DFT results

We ran r2SCAN+rVV10 on LaIrCl (P-3m1) and found that its magnetic moment per atom is 0.00 μB per atom.

When TiReO4 (C2/m) is calculated with r²SCAN, the magnetic moment per atom is 0.00 μB per atom.

We ran r²SCAN on β-PbF2 and found that its magnetic moment per atom is 0.00 μB per atom.

We ran r²SCAN on Sc2TiSi (P42/n) and found that its magnetic moment per atom is 0.48 μB per atom.

When LiCdZnInTe4 (I-4) is calculated with HSE06, the magnetic moment per atom is 0.00 μB per atom.

When Zr3Rh2In3 (P-62m) is calculated with r²SCAN, the magnetic moment per atom is 0.00 μB per atom.

When Y2Te2S (R-3m) is calculated with r2SCAN+rVV10, the magnetic moment per atom is 0.00 μB per atom.

When SrScZrN3 (P21/m) is calculated with r²SCAN, the magnetic moment per atom is 0.00 μB per atom.

We ran r²SCAN on ScTa6Ge (Pmma) and found that its magnetic moment per atom is 0.00 μB per atom.

We ran r²SCAN on SbAs (R-3m) and found that its magnetic moment per atom is 0.00 μB per atom.

We ran r2SCAN+rVV10 on RhTaMoO7 (P21/c) and found that its magnetic moment per atom is 0.00 μB per atom.

We ran r2SCAN+rVV10 on In5BiSe (C2/m) and found that its magnetic moment per atom is 0.00 μB per atom.

We ran r²SCAN on L12 Ni3Sn and found that its magnetic moment per atom is 0.00 μB per atom.

We ran r²SCAN on ordered CoGe0.5Si0.5 (P21) and found that its magnetic moment per atom is 0.00 μB per atom.

When Zn2Ga2O5 (Cmc21) is calculated with r²SCAN, the magnetic moment per atom is 0.00 μB per atom.

When CaCu2O3 (Pmmn) is calculated with r²SCAN, the magnetic moment per atom is 0.00 μB per atom.

We ran r²SCAN on YTiNb (I4/mmm) and found that its magnetic moment per atom is 0.00 μB per atom.

When Fe2PdAg (I4/mmm) is calculated with r²SCAN, the magnetic moment per atom is 1.63 μB per atom.

We ran r²SCAN on HfPdGe (P63mc) and found that its magnetic moment per atom is 0.00 μB per atom.

We ran r2SCAN+rVV10 on RuPoBr6 (Cm) (remark: the magnetic order is undecided) and found that its magnetic moment per atom is 0.12 μB per atom.

We ran r2SCAN+rVV10 on Hf2Te5 (P21/m) and found that its magnetic moment per atom is 0.00 μB per atom.

We ran r2SCAN+rVV10 on CuPt3CrS5 (P1) (remark: the magnetic order is undecided) and found that its magnetic moment per atom is 0.00 μB per atom.

We ran r2SCAN+U on Zn3VO5 (P21) (remark: the magnetic order is undecided) and found that its magnetic moment per atom is 0.11 μB per atom.

We ran r2SCAN+rVV10 on Be4As2S (I-4m2) and found that its magnetic moment per atom is 0.00 μB per atom.